Q: What does LAK on r2SCAN geometries give for a Ga atom (bonded to 5 O; 3.72 Å from the defect) at interstitial H (charge -1; as H on metal; nearest metals Zn at 1.7 Å, In at 1.9 Å, Zn at 2.6 Å, Ga at 2.8 Å and Ga at 3.0 Å) in amorphous phase of InGaZnO4 (270 K/ps quench) (remark: such values missed their lab check; a learned potential made the glass; usually not the lowest form at this charge)?
A: The quadrupole coupling C_Q of ⁷¹Ga is -10.1 MHz.